First-principles data

| Formula | Symmetry | System | Theory | Remark | Result |
|---|---|---|---|---|---|
| ScGaAl2N4 | Pm | +2.25% strain along [010], no Poisson relaxation | DFT-PBEsol | without LO-TO splitting | highest-frequency Γ mode without LO–TO splitting 719 1/cm |
| W2MoO9 | Cmmm | under biaxial strain of -0.75% in the (001) plane | PET-MAD-S 1.6 (machine-learned potential) | - | strain energy per atom 2.436 meV per atom; mean in-plane stress σ_∥ (positive = tensile) -3.574 GPa |
| AsSbSTe2 | - | isolated sheet | DFT-PBE | doubtful | EA 3.97 eV |
| W2MoSi6 | C2/m | under biaxial strain of -3% in the (001) plane | DFT-PBE | - | DOS near E_F (about ±0.2 eV) 0.100 states/eV per atom; strain energy per atom 41.95 meV per atom; mean in-plane stress σ_∥ (positive = tensile) -17.14 GPa |